DFT results

monoclinic HfO$_2$ in P2$_1$/c, No. 14, Va$_{O}$, charge state -2, S = 1, O site with 4 Hf neighbors at 2.20 Å on average, approximate C1 symmetry by DD-PBE0 on HSE06 geometries (remark: the ground state is unsure) → net spin on all the Hf atoms 1.38 electrons, net spin on all the O atoms 0.62 electrons